- CH₂CHCH₂O* → CH₂CHCHO* + H* on Cu(111): RPBE//rev-vdW-DF2 reaction barrier measured from the adsorbed reactant 0.99 eV
- decomposition of chemisorbed or physisorbed CH₃CCH₃ to surface-bound CH₃CCH₂ and H on Co/Si-terminated CoSi(100): RPBE//rev-vdW-DF2 reaction barrier measured from the adsorbed reactant 0.28 eV
- cyclo[CH(O)CHCH₂CH₂CHCH]_ads → cyclo[CH(O)CHCH₂CHCHCH]_ads + H_ads at the iridium (211) surface: RPBE//rev-vdW-DF2 reaction barrier measured from the adsorbed reactant 0.50 eV
- cyclo[C(CH₂CH₃)CH₂CH₂CH₂CHCH]_ads → cyclo[C(CH₂CH₃)CH₂CH₂CHCHCH]_ads + H_ads at the molybdenum (321) surface: optB88-vdW//rev-vdW-DF2 (remark: the same calculation in rev-vdW-DF2 missed its lab check) reaction barrier measured from the adsorbed reactant 0.72 eV
- decomposition of chemisorbed or physisorbed Al(CH₃)ClF to surface-bound Al(CH₃)F and Cl on Al/Rh-terminated RhAl(110): RPBE//rev-vdW-DF2 reaction barrier measured from the adsorbed reactant 0.20 eV, E_TS relative to the gas-phase reactant -0.78 eV
- reaction Ni(EtCp)2* → Ni(cyclo[C(CHCH3)CHCHCHCH])(EtCp)* + H* on Ni-terminated δ-Ni2Si(100) (axes b < a < c) precovered with 22.9 Ni per nm², 1.57 nm² surface supercell: RPBE//rev-vdW-DF2 reaction barrier measured from the adsorbed reactant 0.45 eV, E_TS relative to the gas-phase reactant 0.02 eV, difference in gas-referenced transition-state energy between the covered and clean surfaces (covered − clean) -0.21 eV
- Rh(PF₃)₂* fragmentation step giving Rh(PF₃)* + PF₃* on an Rh(211) slab: rev-vdW-DF2 (remark: this method missed its lab check; the saddle is mainly another motion than the bond's breaking) reaction barrier measured from the adsorbed reactant 0.09 eV
- reaction N2* → 2 N* on Al-terminated θ-CuAl2(001): optB88-vdW//rev-vdW-DF2 (remark: the same calculation in rev-vdW-DF2 missed its lab check; the surface itself rearranges) reaction barrier measured from the adsorbed reactant 0.70 eV
- reaction Ti(NH3)CpCl3* → TiCpCl3* + NH3* on N/Ti-terminated TiN(100): r2SCAN+rVV10//rev-vdW-DF2 (remark: the same calculation in rev-vdW-DF2 missed its lab check) reaction barrier measured from the adsorbed reactant 0.27 eV
- CH₃CH(CH₂)NCHCNC(CH₂)CH₂* → CH₃CH(CH)NCHCNC(CH₂)CH₂* + H* on Ni(111): r2SCAN+rVV10//rev-vdW-DF2 (remark: the same calculation in rev-vdW-DF2 missed its lab check; its magnetic state may differ from rev-vdW-DF2's) reaction barrier measured from the adsorbed reactant 0.44 eV
- the reaction Sc(MeCp)* → Sc* + (MeCp)* on Al/Sc-terminated Al3Sc(111): r2SCAN+rVV10//rev-vdW-DF2 (remark: the same calculation in rev-vdW-DF2 missed its lab check; a much lower path may exist; DFT didn't follow the whole path) reaction barrier measured from the adsorbed reactant 2.44 eV
- formation of Mo(HCl)(NH)* from Mo(NH₂)Cl* on the Mo/N-terminated (001) surface of β-Mo₂N: RPBE//rev-vdW-DF2 (remark: the program warned about an electronic state) reaction barrier measured from the adsorbed reactant 2.70 eV
- SiBrCl* → SiBr* + Cl* on Si-terminated HfSi(210) (b < c < a): optB88-vdW//rev-vdW-DF2 (remark: the same calculation in rev-vdW-DF2 missed its lab check) reaction barrier measured from the adsorbed reactant 0.07 eV
- reaction Al(EtCp)(CH3)* → Al(CH3)* + (EtCp)* on Al/Ni-terminated NiAl(110): RPBE//rev-vdW-DF2 reaction barrier measured from the adsorbed reactant 0.53 eV
- the reaction CH3CHCH3* → CH3CCH3* + H* on Si-terminated tetragonal WSi2(112): optB88-vdW//rev-vdW-DF2 (remark: the same calculation in rev-vdW-DF2 missed its lab check; the barrier may be too low, as DFT didn't follow the whole path) reaction barrier measured from the adsorbed reactant 1.65 eV
- H atom transfer from adsorbed TiH(CH₃)Cl₂ to the Al-terminated Al₃Ti(110) surface, leaving Ti(CH₃)Cl₂*: r2SCAN+rVV10//rev-vdW-DF2 (remark: the same calculation in rev-vdW-DF2 missed its lab check) reaction barrier measured from the adsorbed reactant 0.87 eV
- H atom transfer from adsorbed HCN to the Al-terminated RuAl(100) surface, leaving CN*: r2SCAN+rVV10//rev-vdW-DF2 (remark: the same calculation in rev-vdW-DF2 missed its lab check; the saddle has no imaginary mode on a rigid slab) reaction barrier measured from the adsorbed reactant 1.22 eV, E_TS relative to the gas-phase reactant -0.42 eV
- surface reaction cyclo[CH(SiH₂)CHCHCHCH]* → cyclo[CH(SiH)CHCHCHCH]* + H* on a CsCl-type RuSi(110) surface terminated by both Ru and Si: r2SCAN+rVV10//rev-vdW-DF2 (remark: the same calculation in rev-vdW-DF2 missed its lab check) reaction barrier measured from the adsorbed reactant 0.55 eV
- reaction Co(CH3CH(CH2)CH3)Cl* → CoCl* + CH3CH(CH2)CH3* on Al/Co-terminated CoAl(110): rev-vdW-DF2 (remark: this method missed its lab check; the program warned about an electronic state) reaction barrier measured from the adsorbed reactant 0.24 eV
- CH₃NH* → CH₂NH* + H* on Co(0001): optB88-vdW//rev-vdW-DF2 (remark: the same calculation in rev-vdW-DF2 missed its lab check) reaction barrier measured from the adsorbed reactant 0.78 eV
- cleavage of fluorine from surface-bound SiF₃CH₃, with SiF₂CH₃ and F both staying adsorbed, on C54-TiSi₂(111) terminated by silicon: RPBE//rev-vdW-DF2 (remark: the reactant is unbound in this method, so this means little) reaction barrier measured from the adsorbed reactant 1.26 eV
- elementary step Mo(PF₃)₂* + * → Mo(PF₃)* + PF₃* on Si-terminated Mo₃Si(110): RPBE//rev-vdW-DF2 reaction barrier measured from the adsorbed reactant 1.08 eV
- the reaction Ru(PhEt)(chd)* → Ru(chd)* + PhEt* on Ru(0001) precovered with 1.3 PhEt per nm², 1.59 nm² cell, PhEt: ethylbenzene, chd: 1,3-cyclohexadiene: RPBE//rev-vdW-DF2 (remark: the saddle is mainly another motion than the bond's breaking; the reactant is unbound in this method, so this means little) reaction barrier measured from the adsorbed reactant 1.58 eV
- CCCH₂CHO* fragmentation step giving CH₂CHO* + C2* on an W(110) slab: r2SCAN+rVV10//rev-vdW-DF2 (remark: the same calculation in rev-vdW-DF2 missed its lab check) reaction barrier measured from the adsorbed reactant 0.65 eV
- H atom transfer from adsorbed CH₃CH₂CH₂CH₂ to the Si-terminated CoSi₂(111) surface, leaving CH₃CH₂CH₂CH*: RPBE//rev-vdW-DF2 reaction barrier measured from the adsorbed reactant 0.82 eV
- H atom transfer from adsorbed SiH₃Cl to the Si-terminated TaSi₂(101̄2) surface, leaving SiH₂Cl*: optB88-vdW//rev-vdW-DF2 (remark: the same calculation in rev-vdW-DF2 missed its lab check; it probably has a faster way to split) reaction barrier measured from the adsorbed reactant 0.05 eV, E_TS relative to the gas-phase reactant -0.75 eV
- elementary step SiI₃N(C(CH₃)(NCH₃))(CH₃)* → I* + SiI₂N(C(CH₃)(NCH₃))(CH₃)* over Si-terminated RhSi(011) (structure type MnP, b < a < c setting): RPBE//rev-vdW-DF2 (remark: a lower, chelated state may have been missed; the reactant is unbound in this method, so this means little) reaction barrier measured from the adsorbed reactant 0.01 eV
- Al(CH₃)Br* → AlBr* + CH₃* on the Al-terminated γ-TiAl (110) surface: RPBE//rev-vdW-DF2 reaction barrier measured from the adsorbed reactant 0.43 eV
- the reaction SiI2CH3* → SiICH3* + I* on Si-terminated NbSi2(10-12): rev-vdW-DF2 (remark: this method missed its lab check) reaction barrier measured from the adsorbed reactant 0.12 eV
- fragmentation Ta(HBr)(NH)Br₃(a) → Ta(NH)Br₃(a) + HBr(a) on (101̄1)-oriented ε-TaN with nitrogen termination: optB88-vdW//rev-vdW-DF2 (remark: the same calculation in rev-vdW-DF2 missed its lab check) reaction barrier measured from the adsorbed reactant 0.08 eV